According to r2SCAN, ZnMgHg2Cd6Se10 [P1] has a mean distance from Mg to its 4 nearest neighbours of 2.586 Å. According to PBEsol, Sn2Zn2MgCaSe8 [C2] has a mean distance from Mg to its 4 nearest neighbours of 2.613 Å and a mean distance from Ca to its 4 nearest neighbours of 2.813 Å. At the PBEsol level, Mg4SSeTe2 [Pm] shows a mean distance from Mg to its 4 nearest neighbours of 2.651 Å.